{"formula": "Cu9Co2Sb (copper cobalt antimonide)", "sg": "No. 164", "xc": "PBEsol", "remark": "not the ground state", "total magnetic moment per atom [μ_B/atom]": 0.17}
{"formula": "Co-Cu compound CoCu7", "sg": "No. 11", "case": "(010) facet, 5.0 Å film", "xc": "PBEsol", "total magnetic moment per atom [μ_B/atom]": 0.19}
{"formula": "VK2Cl3F (010) surface", "sg": "No. 71", "case": "12.2 Å film", "xc": "LDA+U", "remark": "not the ground state", "total magnetic moment per atom [μ_B/atom]": 0.43}
{"formula": "Co-Ni compound CoNi5", "sg": "No. 187", "case": "(11-20) facet, 4.9 Å film", "xc": "r²SCAN", "total magnetic moment per atom [μ_B/atom]": 0.99}
{"formula": "UPdGa", "sg": "P-62m", "case": "(10-10) surface, 17.6 Å film", "xc": "PBEsol", "total magnetic moment per atom [μ_B/atom]": 0.77}
{"formula": "CrMo2C2 (chromium molybdenum carbide)", "sg": "No. 12", "xc": "r²SCAN+SOC", "total magnetic moment per atom [μ_B/atom]": 0.41}
{"formula": "Co2Pt3Cu", "sg": "P4/mmm", "case": "(101) surface, 10.4 Å film", "xc": "HSE12", "total magnetic moment per atom [μ_B/atom]": 0.93}
{"formula": "CrAl", "sg": "Pnma", "case": "(010) surface, 4.1 Å film", "xc": "r²SCAN", "total magnetic moment per atom [μ_B/atom]": 0.62}
{"formula": "Hf2CrN3 (hafnium chromium nitride)", "sg": "No. 71", "case": "(001) facet, 4.6 Å film", "xc": "HSEsol", "total magnetic moment per atom [μ_B/atom]": 0.63}
{"formula": "Fe-Co-Pd compound Fe4Co3Pd", "sg": "No. 139", "case": "(100) facet, 3.8 Å film", "xc": "HSE06", "total magnetic moment per atom [μ_B/atom]": 2.29}
{"formula": "Fe-Pt-Ni compound FePt2Ni8", "case": "(100) thin film, about 12 Å thick (on the ordered crystal's own axes), with Co for the outermost Pt", "xc": "PBEsol", "total magnetic moment per atom [μ_B/atom]": 0.92}
{"formula": "Co-Pt-Cu compound Co5Pt6Cu", "case": "(010) thin film, about 11 Å thick ({110} on the underlying tetragonal axes), with Ni for the outermost Co", "xc": "HISS", "remark": "doubtful: the cells may be in different spin or electronic states, so their differences needn't come from the stated change", "total magnetic moment per atom [μ_B/atom]": 0.86}
{"formula": "CsUAuTe3 (cesium uranium gold telluride)", "sg": "No. 63", "xc": "HSE06", "total magnetic moment per atom [μ_B/atom]": 0.33}
{"formula": "Hf-Co-Ni compound Hf2CoNi6", "sg": "No. 12", "case": "(001) facet, 17.8 Å film", "xc": "BLYP", "total magnetic moment per atom [μ_B/atom]": 0.13}
{"formula": "Nb4CrN5 (niobium chromium nitride)", "sg": "No. 87", "case": "(100) facet, 10.3 Å film", "xc": "PBEsol", "total magnetic moment per atom [μ_B/atom]": 0.15}
{"formula": "Ti-Co-Cu compound Ti6CoCu5", "sg": "No. 12", "xc": "PBEsol", "total magnetic moment per atom [μ_B/atom]": 0.14}